Computed values

crystal  system  method  remark  Ga 1s XPS binding energy shift (initial-state approximation) referenced to the mean of all Ga sites in the defect-free film [eV]  Ga 1s binding energy shift in the initial-state approximation, relative to the same atom without the defect [eV]
amorphous Ga$_2$O$_3$  Ga atom (bonded to 6 O; to 5 O without the defect; 2.52 Å from the defect) at interstitial H (charge -1; as a hydroxyl; nearest metals Ga at 2.3 Å, Ga at 2.5 Å, Ga at 2.7 Å, Ga at 2.8 Å and Ga at 3.0 Å)  r2SCAN  not checked against measurements; a learned potential made the glass; metals trap two of the electrons; includes a lasting rearrangement of the glass; without the cell's charged background, about 0.2 eV higher per unit of positive charge; with the core hole its sign may differ  -0.33  -0.36
amorphous Ga-Zn oxide (Ga:Zn = 2:1)  Ga atom (bonded to 4 O; to 5 O without the defect; 2.43 Å from the defect) at an O vacancy (charge +2; the missing O was bonded to 2 Ga and 2 Zn; nearest metals Ga at 2.1 Å, Zn at 2.2 Å, Ga at 2.4 Å, Ga at 3.5 Å and Zn at 3.5 Å)  r2SCAN  not checked against measurements; a learned potential made the glass; includes a lasting rearrangement of the glass; without the cell's charged background, about 0.2 eV higher per unit of positive charge; with the core hole its sign may differ  0.22  0.01
amorphous In-Ga-Zn oxide (In:Ga:Zn = 1:4:1)  Ga atom (bonded to 4 O; 2.33 Å from the defect) at an O vacancy holding two H (charge +2; as one H on metal and a hydroxyl; the missing O was bonded to 2 Ga and 1 Zn; nearest metals Ga at 1.9 Å, Ga at 2.2 Å, Zn at 2.6 Å, Ga at 3.0 Å and Ga at 3.6 Å)  r2SCAN  not checked against measurements; a learned potential made the glass; without the cell's charged background, about 0.2 eV higher per unit of positive charge; with the core hole its sign may differ  0.48  0.41
amorphous gallium-zinc oxide (1:1 Ga:Zn)  Ga atom (bonded to 4 O; 3.39 Å from the defect) at an O vacancy (charge 0; the missing O was bonded to 2 Ga and 1 Zn; nearest metals Ga at 1.4 Å, Zn at 1.9 Å, Ga at 2.0 Å, Ga at 3.3 Å and Ga at 3.4 Å)  r2SCAN  not checked against measurements; a learned potential made the glass; with the core hole its sign may differ  0.74  0.11
amorphous In-Ga oxide (In:Ga = 1:2)  Ga atom (bonded to 4 O; 3.59 Å from the defect) at interstitial H (charge -1; as H on metal; nearest metals In at 1.7 Å, In at 2.3 Å, Ga at 3.0 Å, In at 3.1 Å and Ga at 3.1 Å)  r2SCAN  not checked against measurements; a learned potential made the glass; usually not the lowest form at this charge; without the cell's charged background, about 0.2 eV higher per unit of positive charge; with the core hole its sign may differ  -0.04  -0.04
amorphous indium-gallium oxide (1:5 In:Ga)  Ga atom (with a share of the trapped electrons; neighbours O at 1.91, 1.92 and 1.95 Å; nearest metal In at 2.66 Å; 1.57 Å from the defect) at an O vacancy holding one H (charge -1; as H on metal; the missing O was bonded to 1 In and 2 Ga; nearest metals Ga at 1.6 Å, In at 1.7 Å, Ga at 2.2 Å, Ga at 3.3 Å and In at 3.4 Å)  r2SCAN  not checked against measurements; a learned potential made the glass; metals trap two of the electrons, and in HSE06 such forms are almost never as stable as charge +1; includes a lasting rearrangement of the glass; without the cell's charged background, about 0.2 eV higher per unit of positive charge; with the core hole its sign may differ  0.03  -0.03
amorphous gallium-zinc oxide (1:2 Ga:Zn)  Ga atom (with a share of the trapped electrons; neighbours O at 1.83, 1.91 and 1.91 Å; nearest metal Ga at 2.52 Å; 1.5 Å from the defect) at an O vacancy with one H 2.8 Å away (charge -1; as H on metal; the missing O was bonded to 3 Ga; the metals nearest to the vacant site are Ga at 1.5 Å, Ga at 1.6 Å, Ga at 2.5 Å, Zn at 3.3 Å and Zn at 3.7 Å)  r2SCAN  not checked against measurements; a learned potential made the glass; metals trap two of the electrons, and in HSE06 such forms are almost never as stable as charge +1; without the cell's charged background, about 0.2 eV higher per unit of positive charge; with the core hole its sign may differ  -0.01  -0.32
In-Ga-Zn oxide (amorphous, 1:3:2 metal atomic ratio)  Ga atom (bonded to 4 O and 1 H; to 4 O without the defect; 1.79 Å from the defect) at an O vacancy holding two H (charge 0; as two H on metals; the missing O was bonded to 1 Ga and 3 Zn; nearest metals Zn at 1.7 Å, Zn at 2.0 Å, Ga at 2.3 Å, Zn at 2.9 Å and Ga at 3.2 Å)  r2SCAN  not checked against measurements; a learned potential made the glass; with the core hole its sign may differ  -0.16  -0.17